Calculated properties

Crystal & Space group & Theory & Result \\
\hline
PbGe24Si11O72 & P2 & r2SCAN & E_form -2.08 eV per atom \\
InTe & R3m & the study of doping limits (r²SCAN+rVV10, against HSE06's band edges) & p-type doping limit above the VBM -0.97 eV \\
ScRhZrRuTe2 & R3m & PBEsol & modulus of elasticity in shear 59 GPa; Young's modulus (Y) 156 GPa \\
Li2Mg3SnP4 & I-42m & derived from HSE06, and from the study of doping limits (r²SCAN, against HSE06's band edges) & Fermi energy range ΔEF between the two doping limits 0.53 eV \\